DFT results

crystal, space group, case, theory, remark, mean atomic volume [Å³/atom]
Mn3Ge, Pm-3m, spins up-up-down, r2SCAN, doubtful, 13.2